Q: What does r2SCAN meta-GGA give for Sc2AlCrS6 (scandium aluminum chromium sulfide) (R3)?
A: The mean Sc Bader volume is 10.1 Å³, the mean Al Bader volume is 4.9 Å³, the mean Cr Bader volume is 10.0 Å³ and the mean S Bader volume is 26.1 Å³.

Task: estimate the r2SCAN meta-GGA result for Y5Ag3 intermetallic (P4/mmm).
Answer: mean Y Bader volume 21.9 Å³ and mean Ag Bader volume 32.3 Å³

Task: estimate the r2SCAN+rVV10 result for Ba8Rh3F (barium rhodium fluoride) (R-3m).
Answer: mean Ba Bader volume 43.3 Å³, mean Rh Bader volume 39.2 Å³ and mean F Bader volume 17.5 Å³

Q: What does r2SCAN meta-GGA give for Sc5Mg2Ni2Pd (P4/mbm)?
A: The mean Sc Bader volume is 13.5 Å³, the mean Mg Bader volume is 15.5 Å³, the mean Ni Bader volume is 32.6 Å³ and the mean Pd Bader volume is 32.8 Å³.

Task: estimate the r2SCAN meta-GGA result for SnHfSi2O7 (C2).
Answer: mean Hf Bader volume 10.3 Å³, mean Sn Bader volume 19.1 Å³, mean Si Bader volume 2.8 Å³ and mean O Bader volume 14.9 Å³

Task: estimate the r2SCAN meta-GGA result for YPd3Pt2 intermetallic (R-3m).
Answer: mean Y Bader volume 12.6 Å³, mean Pd Bader volume 16.8 Å³ and mean Pt Bader volume 17.8 Å³

Task: estimate the r2SCAN meta-GGA result for Yb4Zr3O12 (ytterbium zirconium oxide) (P1).
Answer: mean Yb Bader volume 12.1 Å³, mean Zr Bader volume 10.2 Å³ and mean O Bader volume 13.5 Å³

Task: estimate the r2SCAN+rVV10 result for Sc2O2IBr (C2/m).
Answer: mean Sc Bader volume 9.4 Å³, mean O Bader volume 12.6 Å³, mean I Bader volume 43.6 Å³ and mean Br Bader volume 37.4 Å³

Q: What does r2SCAN+rVV10 give for CsRbAgBi intermetallic (P2_1/m)?
A: The mean Cs Bader volume is 41.7 Å³, the mean Rb Bader volume is 31.8 Å³, the mean Ag Bader volume is 33.9 Å³ and the mean Bi Bader volume is 54.0 Å³.

Q: What does r2SCAN+rVV10 give for AgBiAuSe3 (silver bismuth gold selenide) (P2_1/m)?
A: The mean Ag Bader volume is 18.4 Å³, the mean Bi Bader volume is 24.1 Å³, the mean Au Bader volume is 21.9 Å³ and the mean Se Bader volume is 27.2 Å³.

Task: estimate the r2SCAN meta-GGA result for Nb3WMo intermetallic (C2/m).
Answer: mean Nb Bader volume 15.6 Å³, mean W Bader volume 20.0 Å³ and mean Mo Bader volume 18.2 Å³

Q: What does r2SCAN meta-GGA give for AuCa2Ge2Si (Fmmm)?
A: The mean Ca Bader volume is 14.4 Å³, the mean Au Bader volume is 30.0 Å³, the mean Ge Bader volume is 25.7 Å³ and the mean Si Bader volume is 22.5 Å³.